DFT results

ReCl6 (R-3), uniaxially strained by -3% along [0001], zero transverse strain
functional: r2SCAN+rVV10
density of states within about 0.2 eV of the Fermi level: 0.476 states/eV per atom
spin polarisation near the Fermi level: 99.88 %
largest spin moment on one atom: 0.933 μB
energy relative to the unstrained cell: 3.803 meV/atom
uniaxial stress, positive in tension: -1.548 GPa